At the r2SCAN+rVV10 level, an isolated slab of 9 cation layers cleaved from bulk α-Ga$_{2}$O$_{3}$ (corundum, R$\bar{3}$c) along the (10$\bar{1}$0) plane (hkl relative to a 5.0 Å × 5.0 Å × 13.4 Å cell, unpassivated) (remark: not checked against measurements) shows an effective coordination number in cation layer 1 (counted from the surface, mean of both faces) of 3.8, an effective coordination number in cation layer 2 (counted from the surface, mean of both faces) of 5.25, an effective coordination number in cation layer 3 (counted from the surface, mean of both faces) of 5.55, an effective coordination number in cation layer 4 (counted from the surface, mean of both faces) of 5.6 and an effective coordination number in cation layer 5 (counted from the surface, mean of both faces) of 5.8.